DFT results

r²SCAN+rVV10 predicts that HgIn2O4 (Fd-3m) has a magnetic moment of 0.00 μB per atom. r2SCAN predicts that Ag1 Au1 Pt4 (#12) has a magnetic moment of 0.00 μB per atom. r2SCAN predicts that B2 Co1 Cr2 (#127) has a magnetic moment of 0.93 μB per atom. r²SCAN+U gives B4 Cu2 O7 (#110) a magnetic moment of 0.00 μB per atom. r2SCAN predicts that B2 Mo1 Ti1 (#38) has a magnetic moment of 0.00 μB per atom. r²SCAN+U gives Bi24 Cu7 Fe1 O48 (#5) (remark: the magnetic order is undecided) a magnetic moment of 0.04 μB per atom. r2SCAN predicts that Hf3Si3As2Te (P4/nmm) has a magnetic moment of 0.00 μB per atom. PBE0 gives Sr2Si3O8 (P21/c) a magnetic moment of 0.00 μB per atom.